formula & symmetry & case & theory & remark & result \\
\hline
rhombohedral LiLuS$_2$ & R$\bar{3}$m, No. 166 & - & CAM-B3LYP & - & calculated bandgap energy 5.7 eV \\
rhombohedral V$_2$PdN & R$\bar{3}$m, No. 166 & - & PBEsol & - & cell volume per atom 11 Å^3/atom \\
CsCl-type CoSi & Pm-3m & -1.5% biaxial strain in the (001) plane & HSE06 & - & wavenumber of the lowest-lying optical phonon at the Brillouin zone centre (negative if imaginary) 285.4 cm⁻¹ \\
tetragonal LaAu$_4$In$_2$ & I4/mmm, No. 139 & - & r2SCAN+SOC & - & density of states N(E) averaged over approximately E$_F$ ± 0.2 eV 0.300 states/eV per atom \\
monoclinic Hf$_3$N$_4$ & C2/m, No. 12 & ε$_{biax}$ = -1.5% in the (001) plane & PBEsol & doubtful & mean clamped-ion dielectric constant 10.35; directionally averaged long-wavelength refractive index 3.217 \\
monoclinic Pb$_2$Cd$_2$S$_3$Te & Cm, No. 8 & uniaxially strained by +1.6% along [010] & r2SCAN & - & cell volume per atom 26 Å^3/atom \\
rhombohedral LiAgPb$_2$I$_6$ & R3, No. 146 & - & PBEsol & doubtful & hole conductivity effective mass (directional harmonic mean) 1.451 m_e \\
orthorhombic Cu$_3$Au$_3$As$_2$ & Fmmm, No. 69 & - & LDA & - & calculated bandgap energy 0.5 eV \\
orthorhombic Hf$_2$ScMn$_3$Ge$_3$ & Amm2, No. 38 & - & PBEsol & - & incompressibility 114 GPa \\
rhombohedral NaLiSn$_2$Br$_6$ & R3, No. 146 & - & MS0 & - & cell volume per atom 32 Å^3/atom \\
monoclinic SrBi$_2$O$_4$ & C2/m, No. 12 & uniaxially strained by -2% along [001] & rVV10 & - & strain energy E$_s$ 0.715 meV per atom; uniaxial stress (tension positive) -0.632 GPa \\
BaNi2Si2O7 & I4/mmm & - & HSE06 & not the ground state & largest atomic spin magnetic moment 1.719 Bohr magnetons \\